DFT results

Within PBEsol, the Σ = 5 (210) symmetric tilt boundary about [001] in fcc aluminum decorated with substitutional mercury (one Hg atom per 0.18 nm² of boundary, pulled along its normal at 0 K with the lateral lattice held, 32-site bicrystal 4.0 Å across at its narrowest with boundaries 15 Å apart, strain counted from the clean bicrystal's length, tension positive) is found to have a tensile stress at 0% strain of -2.1 GPa, a tensile stress at 3% strain of 1.1 GPa, a tensile stress at 6% strain of 3.6 GPa, a tensile stress at 9% strain of 5.5 GPa, a tensile stress at 12% strain of 7.0 GPa and a tensile stress at 15% strain of 7.8 GPa.